DFT results

hexagonal In$_2$BP$_3$O$_{12}$ [P6$_3$/m] by NEVPT2 → ⁴A2→⁴T2 transition energy of Cr³⁺ 1.79 eV, Cr(III) ⁴T1(F) vertical excitation energy 2.75 eV